r2SCAN shifted to the HSE06 gap+SOC predicts that tetragonal Ba1 O7 U2 (space group I41/amd) has a photon energy at which the direct absorption coefficient reaches 1 μm⁻¹ of 3.80 eV, a calculated absorption onset relative to the band gap of 0.18 eV, a photon energy at which the direct absorption coefficient reaches 10 μm⁻¹ of 4.22 eV, an α_direct at λ = 589 nm of 0.00 per μm and an ideal solar cell efficiency for a 0.5 μm thick absorber with direct absorption only of 0.4 %.
r2SCAN+U shifted to the HSE06 gap gives monoclinic F2 Fe1 (space group C2/m) a photon energy at which the direct absorption coefficient reaches 1 μm⁻¹ of 4.75 eV, a calculated absorption onset relative to the band gap of 1.24 eV, a photon energy at which the direct absorption coefficient reaches 10 μm⁻¹ of 7.32 eV, an α_direct at λ = 589 nm of 0.00 per μm and an ideal solar cell efficiency for a 0.5 μm thick absorber with direct absorption only of 0.0 %.
r2SCAN shifted to the HSE06 gap predicts that rhombohedral F12 Pt1 Rb2 Zn3 (space group R-3m) has a photon energy at which the direct absorption coefficient reaches 1 μm⁻¹ of 4.34 eV, a calculated absorption onset relative to the band gap of 0.31 eV, a photon energy at which the direct absorption coefficient reaches 10 μm⁻¹ of 5.16 eV, an α_direct at λ = 589 nm of 0.00 per μm and an ideal solar cell efficiency for a 0.5 μm thick absorber with direct absorption only of 0.0 %.
r2SCAN+rVV10 shifted to the HSE06 gap predicts that LiInPaBr6 (space group P-31c) has a photon energy at which the direct absorption coefficient reaches 1 μm⁻¹ of 4.24 eV, a calculated absorption onset relative to the band gap of 1.17 eV, a photon energy at which the direct absorption coefficient reaches 10 μm⁻¹ of 4.46 eV, an α_direct at λ = 589 nm of 0.00 per μm and an ideal solar cell efficiency for a 0.5 μm thick absorber with direct absorption only of 0.5 %.
r2SCAN shifted to the HSE06 gap predicts that triclinic H2 O14 P4 Ra1 Si1 (space group P-1) has a photon energy at which the direct absorption coefficient reaches 1 μm⁻¹ of 8.46 eV, a calculated absorption onset relative to the band gap of 0.78 eV, a photon energy at which the direct absorption coefficient reaches 10 μm⁻¹ of 9.23 eV, an α_direct at λ = 589 nm of 0.00 per μm and an ideal solar cell efficiency for a 0.5 μm thick absorber with direct absorption only of 0.0 %.
r2SCAN shifted to the HSE06 gap predicts that orthorhombic Er2 F3 Li1 O8 S2 (space group Pbcn) (remark: 4f levels left out) has a photon energy at which the direct absorption coefficient reaches 1 μm⁻¹ of 8.31 eV, a calculated absorption onset relative to the band gap of 0.13 eV, a photon energy at which the direct absorption coefficient reaches 10 μm⁻¹ of 8.45 eV, an α_direct at λ = 589 nm of 0.00 per μm and an ideal solar cell efficiency for a 0.5 μm thick absorber with direct absorption only of 0.0 %.
r2SCAN+rVV10 shifted to the HSE06 gap gives Cs3AtO4 (space group Imm2) a photon energy at which the direct absorption coefficient reaches 1 μm⁻¹ of 3.31 eV, a calculated absorption onset relative to the band gap of 0.15 eV, a photon energy at which the direct absorption coefficient reaches 10 μm⁻¹ of 4.09 eV, an α_direct at λ = 589 nm of 0.00 per μm and an ideal solar cell efficiency for a 0.5 μm thick absorber with direct absorption only of 2.2 %.
r2SCAN+rVV10 shifted to the HSE06 gap gives orthorhombic ordered Rb0.25K0.5Li0.25Cl (space group Cmcm) a photon energy at which the direct absorption coefficient reaches 1 μm⁻¹ of 6.46 eV, a calculated absorption onset relative to the band gap of 0.10 eV, a photon energy at which the direct absorption coefficient reaches 10 μm⁻¹ of 7.31 eV, an α_direct at λ = 589 nm of 0.00 per μm and an ideal solar cell efficiency for a 0.5 μm thick absorber with direct absorption only of 0.0 %.
r2SCAN+rVV10 shifted to the HSE06 gap predicts that trigonal Br6 Ca1 Er1 Tl1 (space group P-31c) (remark: 4f levels left out) has a photon energy at which the direct absorption coefficient reaches 1 μm⁻¹ of 4.92 eV, a calculated absorption onset relative to the band gap of 0.27 eV, a photon energy at which the direct absorption coefficient reaches 10 μm⁻¹ of 5.13 eV, an α_direct at λ = 589 nm of 0.00 per μm and an ideal solar cell efficiency for a 0.5 μm thick absorber with direct absorption only of 0.0 %.
r2SCAN+rVV10 shifted to the HSE06 gap predicts that monoclinic C6H4HgN4S2 (space group C2/c) has a photon energy at which the direct absorption coefficient reaches 1 μm⁻¹ of 3.72 eV, a calculated absorption onset relative to the band gap of 0.23 eV, a photon energy at which the direct absorption coefficient reaches 10 μm⁻¹ of 4.72 eV, an α_direct at λ = 589 nm of 0.00 per μm and an ideal solar cell efficiency for a 0.5 μm thick absorber with direct absorption only of 0.5 %.
r2SCAN+rVV10 shifted to the HSE06 gap predicts that monoclinic H1 I1 O8 S2 (space group P21/c) has a photon energy at which the direct absorption coefficient reaches 1 μm⁻¹ of 4.63 eV, a calculated absorption onset relative to the band gap of 0.29 eV, a photon energy at which the direct absorption coefficient reaches 10 μm⁻¹ of 4.71 eV, an α_direct at λ = 589 nm of 0.00 per μm and an ideal solar cell efficiency for a 0.5 μm thick absorber with direct absorption only of 0.0 %.
r2SCAN shifted to the HSE06 gap gives hexagonal O1 Se1 Sr1 Zn1 (space group P63mc) a photon energy at which the direct absorption coefficient reaches 1 μm⁻¹ of 3.21 eV, a calculated absorption onset relative to the band gap of 0.02 eV, a photon energy at which the direct absorption coefficient reaches 10 μm⁻¹ of 3.86 eV, an α_direct at λ = 589 nm of 0.00 per μm and an ideal solar cell efficiency for a 0.5 μm thick absorber with direct absorption only of 2.7 %.
r2SCAN+rVV10 shifted to the HSE06 gap gives orthorhombic Cl5 K2 Pu1 (space group Pnma) a photon energy at which the direct absorption coefficient reaches 1 μm⁻¹ of 3.48 eV, a calculated absorption onset relative to the band gap of 0.05 eV, a photon energy at which the direct absorption coefficient reaches 10 μm⁻¹ of 6.05 eV, an α_direct at λ = 589 nm of 0.00 per μm and an ideal solar cell efficiency for a 0.5 μm thick absorber with direct absorption only of 1.1 %.
r2SCAN+rVV10 shifted to the HSE06 gap predicts that triclinic C3H7NO (space group P-1) has a photon energy at which the direct absorption coefficient reaches 1 μm⁻¹ of 5.85 eV, a calculated absorption onset relative to the band gap of 0.14 eV, a photon energy at which the direct absorption coefficient reaches 10 μm⁻¹ of 6.14 eV, an α_direct at λ = 589 nm of 0.00 per μm and an ideal solar cell efficiency for a 0.5 μm thick absorber with direct absorption only of 0.0 %.
r2SCAN shifted to the HSE06 gap predicts that rhombohedral Ba2 Cu1 F1 O2 (space group R-3m) has a photon energy at which the direct absorption coefficient reaches 1 μm⁻¹ of 3.91 eV, a calculated absorption onset relative to the band gap of 0.06 eV, a photon energy at which the direct absorption coefficient reaches 10 μm⁻¹ of 4.14 eV, an α_direct at λ = 589 nm of 0.00 per μm and an ideal solar cell efficiency for a 0.5 μm thick absorber with direct absorption only of 0.1 %.
r2SCAN+rVV10 shifted to the HSE06 gap predicts that monoclinic C1 Ca1 I2 N2 Yb1 (space group Cm) has a photon energy at which the direct absorption coefficient reaches 1 μm⁻¹ of 3.13 eV, a calculated absorption onset relative to the band gap of 0.06 eV, a photon energy at which the direct absorption coefficient reaches 10 μm⁻¹ of 3.37 eV, an α_direct at λ = 589 nm of 0.00 per μm and an ideal solar cell efficiency for a 0.5 μm thick absorber with direct absorption only of 3.3 %.
r2SCAN+U shifted to the HSE06 gap gives monoclinic Cs1 F5 V1 (space group C2/c) a photon energy at which the direct absorption coefficient reaches 1 μm⁻¹ of 3.34 eV, a calculated absorption onset relative to the band gap of 0.00 eV, a photon energy at which the direct absorption coefficient reaches 10 μm⁻¹ of 3.36 eV, an α_direct at λ = 589 nm of 0.00 per μm and an ideal solar cell efficiency for a 0.5 μm thick absorber with direct absorption only of 0.9 %.
r2SCAN shifted to the HSE06 gap predicts that tetragonal Ba1 O4 Sr1 Ti1 (space group I4mm) has a photon energy at which the direct absorption coefficient reaches 1 μm⁻¹ of 4.39 eV, a calculated absorption onset relative to the band gap of 0.95 eV, a photon energy at which the direct absorption coefficient reaches 10 μm⁻¹ of 4.54 eV, an α_direct at λ = 589 nm of 0.00 per μm and an ideal solar cell efficiency for a 0.5 μm thick absorber with direct absorption only of 0.4 %.
r2SCAN shifted to the HSE06 gap gives monoclinic Ga2 Na2 O2 S1 Se1 (space group Pm) a photon energy at which the direct absorption coefficient reaches 1 μm⁻¹ of 3.62 eV, a calculated absorption onset relative to the band gap of 0.11 eV, a photon energy at which the direct absorption coefficient reaches 10 μm⁻¹ of 4.48 eV, an α_direct at λ = 589 nm of 0.00 per μm and an ideal solar cell efficiency for a 0.5 μm thick absorber with direct absorption only of 0.8 %.
r2SCAN shifted to the HSE06 gap predicts that monoclinic Au2 F8 Mg1 (space group P21/c) has a photon energy at which the direct absorption coefficient reaches 1 μm⁻¹ of 4.30 eV, a calculated absorption onset relative to the band gap of 0.12 eV, a photon energy at which the direct absorption coefficient reaches 10 μm⁻¹ of 6.06 eV, an α_direct at λ = 589 nm of 0.00 per μm and an ideal solar cell efficiency for a 0.5 μm thick absorber with direct absorption only of 0.0 %.
r2SCAN+rVV10 shifted to the HSE06 gap predicts that monoclinic F1 O4 Pb1 Tc1 (space group C2/m) has a photon energy at which the direct absorption coefficient reaches 1 μm⁻¹ of 3.51 eV, a calculated absorption onset relative to the band gap of 0.19 eV, a photon energy at which the direct absorption coefficient reaches 10 μm⁻¹ of 3.70 eV, an α_direct at λ = 589 nm of 0.00 per μm and an ideal solar cell efficiency for a 0.5 μm thick absorber with direct absorption only of 1.1 %.
r2SCAN+rVV10 shifted to the HSE06 gap gives C8H8N18O8 (space group P-1) a photon energy at which the direct absorption coefficient reaches 1 μm⁻¹ of 2.92 eV, a calculated absorption onset relative to the band gap of 0.05 eV, a photon energy at which the direct absorption coefficient reaches 10 μm⁻¹ of 3.16 eV, an α_direct at λ = 589 nm of 0.00 per μm and an ideal solar cell efficiency for a 0.5 μm thick absorber with direct absorption only of 5.2 %.
r2SCAN shifted to the HSE06 gap gives orthorhombic Cd1 Cs1 Gd1 O3 (space group Cmcm) a photon energy at which the direct absorption coefficient reaches 1 μm⁻¹ of 3.81 eV, a calculated absorption onset relative to the band gap of 0.29 eV, a photon energy at which the direct absorption coefficient reaches 10 μm⁻¹ of 4.74 eV, an α_direct at λ = 589 nm of 0.00 per μm and an ideal solar cell efficiency for a 0.5 μm thick absorber with direct absorption only of 0.3 %.
r2SCAN shifted to the HSE06 gap gives orthorhombic O9 Sr4 Ta2 (space group Pbcn) a photon energy at which the direct absorption coefficient reaches 1 μm⁻¹ of 6.15 eV, a calculated absorption onset relative to the band gap of 0.41 eV, a photon energy at which the direct absorption coefficient reaches 10 μm⁻¹ of 6.41 eV, an α_direct at λ = 589 nm of 0.00 per μm and an ideal solar cell efficiency for a 0.5 μm thick absorber with direct absorption only of 0.0 %.